Computed values

| Compound | System | Theory | Remark | σ<sub>DW</sub> [mJ/m²] | Barrier for the whole wall to move one step, with oxygen staying in its cation tetrahedron [mJ/m²] |
|---|---|---|---|---|---|
| 180° domain wall of (010) orientation in ZrO<sub>2</sub> in its polar orthorhombic Pca2_1 structure | with the tetragonal pattern reversed and the polar layers in register, which is locally Pbca | RPA@r2SCAN on r2SCAN+rVV10 geometries | not checked against measurements; in a short cell, with convergence untested | -24 | 472.0 |